DFT results

* Ni2SeS in R3m, (10-10) surface: DFT (r2SCAN) surface energy 0.64 J/m2
* (10-10)-oriented La6Rh5 surface in P-31m: DFT (r2SCAN) surface energy 0.98 J/m2
* (10-1)-oriented La5NSe4 surface in C2/m: DFT (r2SCAN) surface energy 0.55 J/m2
* LaCo2Al9 in P6/mmm, (0001) surface: DFT (r2SCAN) (remark: perhaps lowered by a distortion) surface energy 0.86 J/m2
* (102)-oriented Ti2RuIr2GeSi surface in I212121: DFT (r2SCAN) surface energy 2.15 J/m2
* (110)-oriented RbCuZrS3 surface in Cmcm: DFT (r2SCAN) surface energy 0.52 J/m2
* (02-21)-oriented CdSc2SeS3 surface in R-3m: r2SCAN+rVV10 surface energy 0.90 J/m2
* La2Mo3O12 in C2/c, (110) surface: DFT (r2SCAN) surface energy 0.47 J/m2
* KZr4AlC2O2 in P63/mmc, (0001) surface: DFT (r2SCAN) surface energy 0.64 J/m2
* (111)-oriented ScIn3O6 surface in Ia-3: DFT (r2SCAN) surface energy 1.02 J/m2
* FeIrSn in F-43m, (331) surface: DFT (r2SCAN) surface energy 1.57 J/m2
* (110)-oriented CNS2F5 surface in P-1: r2SCAN+rVV10 surface energy 0.13 J/m2
* LaZnSbTe in P-3m1, (0001) surface: r2SCAN+rVV10 surface energy 0.13 J/m2
* U2B2O8(SeO3) in P-1, (100) surface, another cut: r2SCAN+D4 (remark: perhaps lowered by a distortion) surface energy 0.16 J/m2
* (21-31)-oriented TiNbMoN3 surface in R3: DFT (r2SCAN) surface energy 3.08 J/m2
* (011)-oriented Y12AuNb3O28 surface in P2: DFT (r2SCAN) (remark: may be polar) surface energy 1.21 J/m2
* (011)-oriented K3HgInS4 surface in P212121: DFT (r2SCAN) surface energy 0.29 J/m2
* gamma-CuBr in F-43m, (211) surface: r2SCAN+rVV10 surface energy 0.25 J/m2
* NiAl6TiO12 in R3, (10-14) surface: DFT (r2SCAN) surface energy 1.76 J/m2
* LiIn7Ge7O24(SO4) in P1, (001) surface: DFT (r2SCAN) (remark: may be polar) surface energy 0.98 J/m2
* IrPd11Au4Sn13Sb3 in P3m1, (01-11) surface: DFT (LDA) surface energy 1.06 J/m2
* (10-3)-oriented TiS3 surface in P21/m: r2SCAN+rVV10 surface energy 0.33 J/m2
* TaNb29O31 in P4, (130) surface: DFT (r2SCAN) surface energy 1.53 J/m2
* Mo2AlB2 in I-4m2, (001) surface: DFT (r2SCAN) surface energy 1.88 J/m2